Simulation summary

A substitutional Pt impurity at the Zr site in baddeleyite (zirconia) (charge +2, spin 1, about C1 symmetry, nucleus: Zr with 7 O at 2.05 to 2.28 Å, 3.72 Å from the atom with the most spin) was studied in PBEsol on HSE06 geometries (remark: hardly checked against measurements for such a metal; a lower, rearranged state exists; the isotropic part is numerically unsure by about 3 MHz; the isotropic part lacks core polarization), where its isotropic component of the ⁹¹Zr hyperfine tensor equals -5.15 MHz.